First-principles data

## amorphous ternary oxide containing gallium and zinc in a mole ratio of 1 to 5, Ga atom (neighbours O at 1.88, 1.88 and 1.91 Å; H at 2.15 Å; nearest metal Zn at 2.86 Å; 1.57 Å from the defect) with the most spin in its sphere at an O vacancy holding one H (charge 0; as H on metal; the missing O was bonded to 1 Ga and 2 Zn; nearest metals Ga at 1.6 Å, Zn at 1.9 Å, Zn at 1.9 Å, Zn at 2.9 Å and Ga at 3.2 Å)
r2SCAN meta-GGA results
remark: not checked against measurements; a learned potential made the glass; it may ionize in a larger cell; this method's Ga and In couplings were 30 to 70% too small in two measured radicals; the isotropic part lacks core polarization; this form is never the stable one in HSE06
isotropic ⁶⁹Ga hyperfine coupling: 1742 MHz
principal ⁶⁹Ga hyperfine value (smallest in size): 1692 MHz
principal ⁶⁹Ga hyperfine value (middle in size): 1695 MHz
principal ⁶⁹Ga hyperfine value (largest in size): 1837 MHz

## Ge(110) with one F bonded to every outermost Ge atom, etch step Cl2(g) → Cl (on its neighbour Ge) + Cl (on the site's own Ge), with the surface's Ge-Ge (the named bond) parted (the first reaction of Cl2 near the Ge-Ge chain bond of (*Ge)(*GeF)GeF2; once the site has reacted with 1 F2), cell area 1.36 nm²
ωB97M-V//r²SCAN+rVV10 results
remark: not checked against measurements
adsorption energy before reaction (negative if bound): -0.34 eV
reaction energy (from the separated reactants to the product): -2.61 eV

## bixbyite In2O3, oxygen-site arsenic (AsO), charge state +3, As relaxed off-center, resembling an interstitial–vacancy pair
HSE06 hybrid DFT results
distance from As to O (the nearest O among the neighbors of As and of its starting site): 1.81 Å
stretching force constant between As and O (the nearest O among the neighbors of As and of its starting site): 16.4 eV/Å²
distance from As to O (the 2nd nearest O among the neighbors of As and of its starting site): 1.83 Å
stretching force constant between As and O (the 2nd nearest O among the neighbors of As and of its starting site): 15.4 eV/Å²
distance from As to In (the nearest In among the neighbors of As and of its starting site): 2.53 Å
stretching force constant between As and In (the nearest In among the neighbors of As and of its starting site): 9.4 eV/Å²

## hydroxylated m-HfO2(-111) with 2.3 terminal OH, 2.3 bridging OH and 2.3 H2O per nm², reaction O-H* + BCl3 → O-BCl2* + HCl (first ligand exchange), simulation cell of area 1.31 nm²
HSE06-D3(BJ)//r²SCAN+rVV10 results
remark: not checked against measurements; includes a rearrangement of the surface; other bonds change too
adsorption energy before reaction (negative if bound): -2.32 eV

## rhombohedral Bi2Te3 (space group R-3m), Sb on Bi's site, with the pure elements as reservoirs
r²SCAN+rVV10 with HSE06 band edges results
remark: not checked against measurements
formation energy with Fermi level in mid gap: 0.35 eV
most stable charge with Fermi level in mid gap: 0.00 e

## a-Si3N4 with F and NH after structural rearrangement, one impact of a neutral 25 eV Br atom, normal incidence, impact parameter 1.77 Å to H (0.7 Å above the top) and 1.30 Å to N (at the top), slab at 0 K, depths below the host's highest atom, negative above it
r²SCAN molecular dynamics results
remark: one trajectory, not a mean; a learned potential made the glass
kinetic energy of the slab (at 1.2 fs): 0.00 eV
kinetic energy of the slab (at 9.2 fs): 0.01 eV
kinetic energy of the slab (at 17.3 fs): 0.04 eV
kinetic energy of the slab (at 25.4 fs): 0.38 eV
kinetic energy of the slab (at 35.1 fs): 2.76 eV
kinetic energy of the slab (at 46 fs): 6.60 eV

## bixbyite Sc2O3, interstitial palladium (Pd_i)
G₀W₀@r²SCAN + r²SCAN relaxation energies results
remark: a lower state may be missing; less sure for a partly filled d or f shell; the host's gap may be too narrow; not converged with the cell's size; not checked against measurements
transition level above valence band (+1/0): 3.08 eV

## amorphous ternary oxide containing gallium and zinc in a mole ratio of 5 to 1, Ga atom (bonded to 5 O; 3.80 Å from the defect) at interstitial H (charge +1; as a hydroxyl; nearest metals Ga at 2.4 Å, Ga at 2.4 Å, Ga at 2.8 Å, Ga at 3.0 Å and Ga at 3.1 Å)
LAK on r²SCAN geometries results
remark: such values missed their lab check; a learned potential made the glass
quadrupole coupling C_Q of ⁷¹Ga: -15.8 MHz